Computed values

Q: What does OFR2 give for AlCoGe [P4/nmm, tetragonal] (+2% biaxial strain in the (110) plane, other dimensions held)?
A: The net spin moment is 0.17 μB per atom.

Q: What does HSE06 give for SnZr₃ [Cmcm, orthorhombic] (on the lattice of Ti3Sn) (remark: without LO-TO splitting)?
A: The highest optical phonon frequency at Γ is 280 1/cm.